1. GeINaO6 (P312, trigonal), -2% biaxial strain in the (0001) plane: PBEsol (remark: without LO-TO splitting) highest phonon wavenumber at q = 0 (without LO–TO splitting) 706 cm-1
2. Cs3SO4Br (P-43m): r²SCAN (remark: without LO-TO splitting) highest phonon wavenumber at q = 0 (without LO–TO splitting) 1044 cm-1
3. YPt2Si2 (I4/mmm): PET-OMat-S (machine-learned potential) (remark: without LO-TO splitting) highest phonon wavenumber at q = 0 (without LO–TO splitting) 443 cm-1
4. Cl6NaRe (R-3, rhombohedral): r²SCAN (remark: without LO-TO splitting) highest phonon wavenumber at q = 0 (without LO–TO splitting) 371 cm-1
5. K2CdSiS4 (I-42m): r²SCAN (remark: without LO-TO splitting) highest phonon wavenumber at q = 0 (without LO–TO splitting) 495 cm-1
6. Hf2NZn (R-3m, rhombohedral), +2.4% biaxial strain in the (0001) plane, other dimensions held: PET-OMat-S (machine-learned potential) (remark: without LO-TO splitting) highest phonon wavenumber at q = 0 (without LO–TO splitting) 487 cm-1
7. ordered CdGe0.5Si0.5Sb2 (I-4, tetragonal): r²SCAN (remark: without LO-TO splitting) highest phonon wavenumber at q = 0 (without LO–TO splitting) 325 cm-1
8. GaNPSb (P3m1, trigonal), on the lattice of GaAlNP: PET-OMAD-S (machine-learned potential) (remark: without LO-TO splitting) highest phonon wavenumber at q = 0 (without LO–TO splitting) 624 cm-1
9. Ga3Al2P4Sb (R3m): GFN1-xTB (tight binding) (remark: without LO-TO splitting) highest phonon wavenumber at q = 0 (without LO–TO splitting) 391 cm-1
10. ScInN2 (I41/amd): PET-OMAD-S+D3(BJ) (machine-learned potential) (remark: without LO-TO splitting) highest phonon wavenumber at q = 0 (without LO–TO splitting) 521 cm-1
11. Pd7V (I4/mmm, tetragonal), +2% uniaxial strain along [110]: PET-OMAD-S (machine-learned potential) (remark: without LO-TO splitting) highest phonon wavenumber at q = 0 (without LO–TO splitting) 238 cm-1
12. AlBeInSe4 (I-4, tetragonal): PET-OMAD-S (machine-learned potential) (remark: without LO-TO splitting) highest phonon wavenumber at q = 0 (without LO–TO splitting) 485 cm-1
13. AlGeSbSe (P3m1, trigonal): r²SCAN+D3(BJ) (remark: without LO-TO splitting) highest phonon wavenumber at q = 0 (without LO–TO splitting) 400 cm-1
14. HNaSn (P21/m, monoclinic): AM05 (remark: without LO-TO splitting) highest phonon wavenumber at q = 0 (without LO–TO splitting) 1374 cm-1
15. K3In2Br5 (I4/mmm), +2.25% shear strain between [110] and [001]: r²SCAN (remark: without LO-TO splitting) highest phonon wavenumber at q = 0 (without LO–TO splitting) 137 cm-1
16. CsIr3Rb2S6 (Cm, monoclinic), -1% biaxial strain in the (001) plane: PBEsol (remark: without LO-TO splitting) highest phonon wavenumber at q = 0 (without LO–TO splitting) 380 cm-1